DFT results

- Co6NiAs4 (P-6m2): r²SCAN Ni local moment -0.57 μ_B
- CrCoIr6 (P4/mmm): r²SCAN imaginary part of the interband dielectric function at 0.5 eV 109, imaginary part of the interband dielectric function at 0.75 eV 81, imaginary part of the interband dielectric function at 1 eV 56, imaginary part of the interband dielectric function at 1.25 eV 48, imaginary part of the interband dielectric function at 1.5 eV 42, imaginary part of the interband dielectric function at 2 eV 38